First-principles data

Q: What does DFT (r2SCAN) give for Ho2O2(CN2) [P-3m1, no. 164]?
A: The 5d orbital population per Ho atom (occupied states) is 1.2, the centroid of the occupied Ho 5d PDOS (E_VBM = 0) is -2.96 eV, the 2p orbital population per C atom (occupied states) is 1.9, the centroid of the occupied C 2p PDOS (E_VBM = 0) is -4.57 eV, the 2p orbital population per O atom (occupied states) is 4.9 and the centroid of the occupied O 2p PDOS (E_VBM = 0) is -2.17 eV.

Task: estimate the r2SCAN+U result for Ac2MgMnO6 [Fm-3m, no. 225].
Answer: 3d orbital population per Mn atom (occupied states) 4.8, centroid of the occupied Mn 3d PDOS (E_VBM = 0) -3.53 eV, 6d orbital population per Ac atom (occupied states) 1.1, centroid of the occupied Ac 6d PDOS (E_VBM = 0) -2.36 eV, 5f orbital population per Ac atom (occupied states) 0.4 and centroid of the occupied Ac 5f PDOS (E_VBM = 0) -2.00 eV

Task: estimate the DFT (r2SCAN) result for Mg3Zn2Ga [P4/mmm, no. 123].
Answer: 3d orbital population per Zn atom (occupied states) 10, centre of gravity of the occupied Zn 3d states with respect to the Fermi energy -7.71 eV, 4s orbital population per Ga atom (occupied states) 1.6, centre of gravity of the occupied Ga 4s states with respect to the Fermi energy -6.05 eV, 4p orbital population per Ga atom (occupied states) 3.0 and centre of gravity of the occupied Ga 4p states with respect to the Fermi energy -3.08 eV

Q: What does r2SCAN+U give for Fe2(OH)3Cl [P21/c]?
A: The 3p orbital population per Cl atom (occupied states) is 5.6 and the centroid of the occupied Cl 3p PDOS (E_VBM = 0) is -3.63 eV.

Q: What does DFT (r2SCAN) give for Y2Au3Al5 [Cmc21]?
A: The 4d orbital population per Y atom (occupied states) is 2.3, the centre of gravity of the occupied Y 4d states with respect to the Fermi energy is -2.59 eV, the 5d orbital population per Au atom (occupied states) is 9.5, the centre of gravity of the occupied Au 5d states with respect to the Fermi energy is -5.86 eV, the 3p orbital population per Al atom (occupied states) is 2.3 and the centre of gravity of the occupied Al 3p states with respect to the Fermi energy is -3.38 eV.

Q: What does DFT (r2SCAN) give for Sr2IrAuC [P4/mmm, no. 123]?
A: The 5d orbital population per Ir atom (occupied states) is 8.0, the centre of gravity of the occupied Ir 5d states with respect to the Fermi energy is -2.53 eV, the 5d orbital population per Au atom (occupied states) is 9.9, the centre of gravity of the occupied Au 5d states with respect to the Fermi energy is -4.29 eV, the 2p orbital population per C atom (occupied states) is 3.6 and the centre of gravity of the occupied C 2p states with respect to the Fermi energy is -3.21 eV.

Task: estimate the DFT (r2SCAN) result for Ba2(O2)F2 [C2/m].
Answer: 5p orbital population per Ba atom (occupied states) 5.9, centroid of the occupied Ba 5p PDOS (E_VBM = 0) -11.28 eV, 2p orbital population per O atom (occupied states) 4.7, centroid of the occupied O 2p PDOS (E_VBM = 0) -2.80 eV, 2p orbital population per F atom (occupied states) 5.8 and centroid of the occupied F 2p PDOS (E_VBM = 0) -3.83 eV

Q: What does r2SCAN+rVV10 give for CsLiPuS3 [P2_1/m, no. 11]?
A: The 5p orbital population per Cs atom (occupied states) is 6.0, the centroid of the occupied Cs 5p PDOS (E_VBM = 0) is -7.86 eV, the 6d orbital population per Pu atom (occupied states) is 2.4, the 5f orbital population per Pu atom (occupied states) is 5.0, the centroid of the occupied Pu 5f PDOS (E_VBM = 0) is -1.28 eV and the 3p orbital population per S atom (occupied states) is 4.7.

Q: What does DFT (r2SCAN) give for Cu4InGe [F-43m]?
A: The 4s orbital population per Ge atom (occupied states) is 1.7, the centre of gravity of the occupied Ge 4s states with respect to the Fermi energy is -7.75 eV, the 4p orbital population per Ge atom (occupied states) is 2.9 and the centre of gravity of the occupied Ge 4p states with respect to the Fermi energy is -3.94 eV.

Task: estimate the DFT (r2SCAN) result for Pr2Co15Al2 [R-3m, no. 166].
Answer: 5d orbital population per Pr atom (occupied states) 2.6, centre of gravity of the occupied Pr 5d states with respect to the Fermi energy -2.64 eV, 3d orbital population per Co atom (occupied states) 7.8, centre of gravity of the occupied Co 3d states with respect to the Fermi energy -2.63 eV, 3p orbital population per Al atom (occupied states) 2.5 and centre of gravity of the occupied Al 3p states with respect to the Fermi energy -4.33 eV

Q: What does DFT (r2SCAN) give for Ag5Au6Sb [Immm]?
A: The 4d orbital population per Ag atom (occupied states) is 9.9, the centre of gravity of the occupied Ag 4d states with respect to the Fermi energy is -4.63 eV, the 5d orbital population per Au atom (occupied states) is 9.8, the centre of gravity of the occupied Au 5d states with respect to the Fermi energy is -4.37 eV, the 5s orbital population per Sb atom (occupied states) is 1.9 and the centre of gravity of the occupied Sb 5s states with respect to the Fermi energy is -9.44 eV.

Q: What does r2SCAN+rVV10 give for NaAg2ICl8 [P2/m, no. 10]?
A: The 4d orbital population per Ag atom (occupied states) is 9.5, the centroid of the occupied Ag 4d PDOS (E_VBM = 0) is -3.17 eV, the 5p orbital population per I atom (occupied states) is 3.9, the 3p orbital population per Cl atom (occupied states) is 5.4 and the centroid of the occupied Cl 3p PDOS (E_VBM = 0) is -2.34 eV.

Q: What does r2SCAN+U give for Ba3FeSn2O9 [P-3m1, no. 164]?
A: The 5p orbital population per Ba atom (occupied states) is 5.9, the centre of gravity of the occupied Ba 5p states with respect to the Fermi energy is -10.29 eV, the 3d orbital population per Fe atom (occupied states) is 5.6, the centre of gravity of the occupied Fe 3d states with respect to the Fermi energy is -5.72 eV, the 5s orbital population per Sn atom (occupied states) is 0.6 and the centre of gravity of the occupied Sn 5s states with respect to the Fermi energy is -6.88 eV.

Q: What does DFT (r2SCAN) give for Zr3Zn5 [Cmmm, no. 65]?
A: The 4d orbital population per Zr atom (occupied states) is 3.7, the centre of gravity of the occupied Zr 4d states with respect to the Fermi energy is -1.90 eV, the 3d orbital population per Zn atom (occupied states) is 9.9 and the centre of gravity of the occupied Zn 3d states with respect to the Fermi energy is -7.43 eV.

Q: What does DFT (r2SCAN) give for Pb4Hf2Nb2O13 [P1, no. 1]?
A: The 4d orbital population per Nb atom (occupied states) is 2.5, the centroid of the occupied Nb 4d PDOS (E_VBM = 0) is -3.49 eV, the 2p orbital population per O atom (occupied states) is 4.9 and the centroid of the occupied O 2p PDOS (E_VBM = 0) is -2.07 eV.

Task: estimate the DFT (r2SCAN) result for Fe2CoAl8 [C2/m, no. 12].
Answer: 3d orbital population per Fe atom (occupied states) 7.1, centre of gravity of the occupied Fe 3d states with respect to the Fermi energy -1.77 eV, 3d orbital population per Co atom (occupied states) 8.2, centre of gravity of the occupied Co 3d states with respect to the Fermi energy -1.87 eV, 3p orbital population per Al atom (occupied states) 2.2 and centre of gravity of the occupied Al 3p states with respect to the Fermi energy -4.03 eV